DFT results

When a surface N atom (bonded to H and Si, and to C of the adsorbate; 0.5 Å below the adsorbate-free surface's top heavy atom) beside reacted 3-hexyne (inserted into a surface Si-N bond) on a-Si3N4 with 4.3 NH2/nm² and 4.3 NH/nm² (adsorption density 0.86 nm⁻²) is calculated with r2SCAN on r2SCAN+rVV10 geometries (remark: one small patch, and a learned potential made the glass; the surface is metastable, as it has a lower form; other products may be lower), the Bader charge of N (ground state) is -1.65 e and the Bader charge of N (with the core hole, counting its charge) is -1.41 e.